Formula  System  Method  Remark  Quadrupole coupling C_Q of ¹⁷O [MHz]
a-InGaZnO4 obtained at a quenching rate of 3 K ps⁻¹  O atom (bonded to 1 Ga and 2 Zn; 2.67 Å from the defect) at interstitial H (charge -1; as H on metal; nearest metals Zn at 1.8 Å, In at 1.9 Å, Zn at 2.5 Å, In at 3.4 Å and Zn at 3.5 Å)  HSE06 on r2SCAN geometries  such values missed their lab check; a learned potential made the glass; usually not the lowest form at this charge; includes a lasting rearrangement of the glass  6.23